Calculated properties

FePtPdCu (space group I-4m2), neutral Pd vacancy, periodic cell with 32 atoms | r2SCAN meta-GGA | density of states within about 0.4 eV of the Fermi level: 0.443 states/eV per atom | spin polarisation near the Fermi level: -43.69 % | net spin moment of the cell: 31.95 μB | largest spin moment on one atom: 3.506 μB